Simulation summary

rev-vdW-DF2 gives Sn2ZrSe6 (P-3m1) a lowest optical phonon at the zone centre (negative if imaginary) of 20.72 cm⁻¹.

GFN1-xTB (tight binding) gives Al5As4Sb (I-4) a lowest optical phonon at the zone centre (negative if imaginary) of 64.99 cm⁻¹.

MACE-MPA-0 (machine-learned potential) gives PtNiSe2 (Pnnm) (remark: doubtful: it relaxed to a cell whose proportions differ from the given one's by over 8%) a lowest optical phonon at the zone centre (negative if imaginary) of -70.57 cm⁻¹.

PET-MAD-S 1.6 (machine-learned potential) gives VZr3C3N (R3m) a lowest optical phonon at the zone centre (negative if imaginary) of 118.2 cm⁻¹.

DFT (PBEsol) gives SnCuCo2 (Fm-3m) a lowest optical phonon at the zone centre (negative if imaginary) of 192.8 cm⁻¹.

r2SCAN meta-GGA gives AgRh6Cr (P4/mmm) a lowest optical phonon at the zone centre (negative if imaginary) of 112.1 cm⁻¹.

PET-OMat-S (machine-learned potential) predicts that MoW2Si2 (P4/mbm) has a lowest optical phonon at the zone centre (negative if imaginary) of 25.78 cm⁻¹.

MACE-MPA-0 (machine-learned potential) predicts that GaBN2 (P3m1) has a lowest optical phonon at the zone centre (negative if imaginary) of 238.1 cm⁻¹.

HSE06 hybrid DFT gives SnAuSr2 (Amm2) a lowest optical phonon at the zone centre (negative if imaginary) of 42.02 cm⁻¹.

DFT (PBEsol) predicts that Al2YInN4 (P3m1) (ε_biax = -3% in the (0001) plane) has a lowest optical phonon at the zone centre (negative if imaginary) of 28.90 cm⁻¹.

MACE-MPA-0 (machine-learned potential) predicts that CoPtMnGe (F-43m) has a lowest optical phonon at the zone centre (negative if imaginary) of 115.4 cm⁻¹.

DFT (PBEsol) predicts that MnMgTeO6 (P312) (remark: not the ground state) has a lowest optical phonon at the zone centre (negative if imaginary) of 170.4 cm⁻¹.

MACE-MPA-0+D3(BJ) (machine-learned potential) predicts that K3AlP2 (C2/c) (remark: doubtful: it relaxed to a cell whose proportions differ from the given one's by over 8%) has a lowest optical phonon at the zone centre (negative if imaginary) of 21.54 cm⁻¹.

MACE-MPA-0+D3(BJ) (machine-learned potential) gives Mg4Hg2S3Se3 (P3m1) a lowest optical phonon at the zone centre (negative if imaginary) of 17.35 cm⁻¹.

DFT (PBEsol) gives InGeBi (Cm) a lowest optical phonon at the zone centre (negative if imaginary) of 19.43 cm⁻¹.

MACE-MPA-0 (machine-learned potential) predicts that Pr2Zr2O5S2 (I4/mmm) has a lowest optical phonon at the zone centre (negative if imaginary) of 47.39 cm⁻¹.